First-principles data

interstitial Ga near the interface of amorphous Al2O3 on amorphous InGaZn4O7 (4.6 Å into the amorphous Al2O3 from interface 2, bonded to 4 O at charge +3, bonded to 1 O at charge +1) was studied in HSE (remark: one site in one model; this method missed its lab check), where its isotropic 69Ga hyperfine splitting constant of the atom bearing the most spin density, in the +2 charge state equals 6061.3 MHz.